Simulation summary

r2SCAN run on La6CoRh2Pt [R3] finished: 400–700 nm absorption cross section per volume of a sphere in water in the small-particle limit = 16 μm²/μm³, 700–1350 nm absorption cross section per volume of a sphere in water in the small-particle limit = 5.3 μm²/μm³
r2SCAN run on tetragonal Pt2Sn2Y [P4/nmm] finished: 400–700 nm absorption cross section per volume of a sphere in water in the small-particle limit = 20 μm²/μm³, 700–1350 nm absorption cross section per volume of a sphere in water in the small-particle limit = 7.2 μm²/μm³
r2SCAN run on cubic InMgY2 [Fm-3m] finished: 400–700 nm absorption cross section per volume of a sphere in water in the small-particle limit = 15 μm²/μm³, 700–1350 nm absorption cross section per volume of a sphere in water in the small-particle limit = 4.2 μm²/μm³
r2SCAN run on BaSr2Ga2Sn2 [Immm] finished: 400–700 nm absorption cross section per volume of a sphere in water in the small-particle limit = 13 μm²/μm³, 700–1350 nm absorption cross section per volume of a sphere in water in the small-particle limit = 3.9 μm²/μm³
r2SCAN run on tetragonal AuCuGa2Y [P4/nmm] finished: 400–700 nm absorption cross section per volume of a sphere in water in the small-particle limit = 22 μm²/μm³, 700–1350 nm absorption cross section per volume of a sphere in water in the small-particle limit = 4.9 μm²/μm³
r2SCAN run on monoclinic AgIn [C2/m] finished: 400–700 nm absorption cross section per volume of a sphere in water in the small-particle limit = 9.6 μm²/μm³, 700–1350 nm absorption cross section per volume of a sphere in water in the small-particle limit = 2.6 μm²/μm³
r2SCAN run on La2NiCu2 [C2/m] finished: 400–700 nm absorption cross section per volume of a sphere in water in the small-particle limit = 20 μm²/μm³, 700–1350 nm absorption cross section per volume of a sphere in water in the small-particle limit = 4.9 μm²/μm³
r2SCAN+rVV10 run on hexagonal CsEuS2 [P6_3/mmc] finished: 400–700 nm absorption cross section per volume of a sphere in water in the small-particle limit = 5.3 μm²/μm³, 700–1350 nm absorption cross section per volume of a sphere in water in the small-particle limit = 4.9 μm²/μm³